Computed values

We ran PET-OMat-S (machine-learned potential) on InRu2Zr (Fm-3m) and found that its Voigt–Reuss–Hill shear modulus is 72.30 GPa, its Young's modulus (Voigt–Reuss–Hill average) is 189.9 GPa, its elastic tensor component C11 is 258.1 GPa, its elastic tensor component C12 is 125.4 GPa, its elastic tensor component C44 is 76.55 GPa and its Hill-averaged Poisson ratio is 0.313.
When BeMn3S4 (Cm) is calculated with PBEsol, the Voigt–Reuss–Hill shear modulus is 20.29 GPa, the Young's modulus (Voigt–Reuss–Hill average) is 54.69 GPa, the max. Γ phonon freq. (computed cell) is 545.6 cm-1, the maximum site-projected spin moment is 3.752 μB, the Hill-averaged Poisson ratio is 0.348 and the polycrystalline longitudinal sound velocity is 4.960 km s⁻¹.
We ran PET-MAD-S 1.6 (machine-learned potential) on AlGa5In2P8 (P3m1) and found that its Voigt–Reuss–Hill shear modulus is 43.54 GPa, its Young's modulus (Voigt–Reuss–Hill average) is 109.6 GPa, its elastic tensor component C11 is 137.3 GPa, its elastic tensor component C12 is 51.00 GPa, its elastic tensor component C13 is 33.51 GPa and its elastic tensor component C33 is 171.4 GPa.
We ran PET-OMat-S (machine-learned potential) on GaRh2CaGe (I4mm) and found that its Voigt–Reuss–Hill shear modulus is 43.89 GPa, its Young's modulus (Voigt–Reuss–Hill average) is 114.0 GPa, its elastic tensor component C11 is 150.4 GPa, its elastic tensor component C12 is 62.43 GPa, its elastic tensor component C13 is 70.68 GPa and its elastic tensor component C33 is 138.5 GPa.